Computed values

r2SCAN predicts that RbYRuH6 in F-43m has a static k value of 45.4.
LDA predicts that BrIP2Zn4 in I-4 has an average volume per atom of 23.1 Å^3/atom.
optB88-vdW predicts that HgPdZr4 in P4/mmm has an average volume per atom of 21.3 Å^3/atom.
r2SCAN gives In3SbSe2 in I4/mmm an elastic stiffness constant C33 of 126.1 GPa, an elastic stiffness constant C44 of 20.89 GPa, a Poisson's ratio from the Hill-averaged bulk and shear moduli of 0.304, a longitudinal wave velocity of the polycrystalline aggregate of 3.675 km s⁻¹, a polycrystalline transverse sound velocity of 1.951 km s⁻¹ and an elastic-constant Debye temperature T_D of 218.7 K.
r2SCAN predicts that titanium(II) sulfide in P-6m2 (+1.5% shear strain between [1-100] and [0001]) has an electronic density of states near the Fermi level (within about 0.2 eV) of 0.163 states/eV per atom, a ⟨v_F⟩ of 2.411 10⁵ m/s, a ΔE vs. the undeformed cell of 1.502 meV/atom and a τ of 2.161 GPa.
PET-MAD-S 1.6 (machine-learned potential) predicts that zinc tin diphosphide in R3m (on the lattice of ZnSnAs2) (remark: without LO-TO splitting) has a highest optical phonon frequency at Γ of 307 cm⁻¹.
TM predicts that HfN2Ti2Zr in Pm has an average volume per atom of 14.0 Å^3/atom.
rev-vdW-DF2 gives PdPt3Y2Zn2 in P3m1 an electronic density of states near the Fermi level (within about 0.2 eV) of 0.391 states/eV per atom.
optB88-vdW predicts that Mg3O4Sn in P-4m2 has an average volume per atom of 14.2 Å^3/atom.
PBEsol predicts that Ge5SSe2Te2 in R3m has a bulk modulus B of 47 GPa.
r2SCAN gives CaZr2TeO8 in Cmmm (+1.5% biaxial strain in the (001) plane) (remark: without LO-TO splitting) a highest optical phonon frequency at Γ of 764 cm⁻¹.
PBEsol gives BaGe2 in P-3m1 (on the lattice of BaSi2) an electronic density of states near the Fermi level (within about 0.2 eV) of 0.170 states/eV per atom and a ⟨v_F⟩ of 5.295 10⁵ m/s.
PBEsol predicts that Al3Ga2O8 in C2/m has an electronic density of states near the Fermi level (within about 0.4 eV) of 0.384 states/eV per atom.
LDA predicts that AsF4 in P1 (at 6 GPa) has a calculated E_gap of 4.11 eV.
HSE06 gives OSSb in I4/mmm an average volume per atom of 17.3 Å^3/atom.
PBEsol predicts that TaRhCo in P63/mmc (+3% biaxial strain in the (0001) plane, other dimensions held) has an electronic density of states near the Fermi level (within about 0.2 eV) of 1.002 states/eV per atom, a ΔE vs. the undeformed cell of 47.28 meV/atom and an average in-plane normal stress (+ tensile, − compressive) of 17.27 GPa.
r2SCAN gives K2Nb3O9Rb in P3m1 a m_e* of 0.87 m_e.
rev-vdW-DF2 predicts that AgAl6Ba2Cu in R-3m has an electronic density of states near the Fermi level (within about 0.2 eV) of 0.344 states/eV per atom.
PBEsol predicts that Sc2AgGa3 in Pmm2 (at 12 GPa) has an electronic density of states near the Fermi level (within about 0.2 eV) of 0.541 states/eV per atom.
rVV10 gives mercury oxide in R3m (on the lattice of CdO) an electronic density of states near the Fermi level (within about 0.2 eV) of 0.110 states/eV per atom.
PET-OMAD-S (machine-learned potential) predicts that NbW in Cmme has a bulk modulus B of 210 GPa.
HSE06 predicts that Y2TeS in R3m has an average volume per atom of 24.7 Å^3/atom.
r2SCAN gives CGe2Si5 in Pmm2 a calculated E_gap of 0.00 eV.
WC predicts that MoRu2Si3 in P4/mmm has an electronic density of states near the Fermi level (within about 0.4 eV) of 0.498 states/eV per atom.
PBEsol predicts that Al2BaC2 in P-3m1 has a lowest zone-center optical phonon frequency (negative if imaginary) of 91.13 cm⁻¹.
PBEsol gives SnGe4SSe4 in R3m (remark: doubtful: it relaxed to a cell whose proportions differ from the given one's by over 8%) a lowest zone-center optical phonon frequency (negative if imaginary) of 45.77 cm⁻¹.
PBEsol predicts that BaIrO6Si in P312 (remark: doubtful) has a lowest zone-center optical phonon frequency (negative if imaginary) of 85.02 cm⁻¹.
HSE06 gives Ni3B in R-3c (on the lattice of Ni3C) an electronic density of states near the Fermi level (within about 0.2 eV) of 0.280 states/eV per atom.
r²SCAN+D4 gives h-MgO in P63/mmc (at 8 GPa) a calculated E_g (direct) of 4.428 eV. As measured, MgO (Fm-3m) at ambient pressure has a band gap of 7.7 eV (approximate).
PBEsol predicts that SrZnOS in P63mc has an average volume per atom of 18.8 Å^3/atom.
r2SCAN predicts that AlIn4P4Sb in Imm2 (remark: without LO-TO splitting) has a highest optical phonon frequency at Γ of 394 cm⁻¹.
PBEsol gives MnNi3S4 in P-43m an electronic density of states near the Fermi level (within about 0.2 eV) of 0.520 states/eV per atom.